DFT results

- BaCaMn2Bi4 in P4mm, No. 99: GGA-PBEsol (remark: not the ground state) enthalpy of formation -0.26 eV/atom
- FePtPdNi in Cmmm, No. 65: LAK (remark: doubtful: it includes the strain energy of another functional's geometry) enthalpy of formation -0.11 eV/atom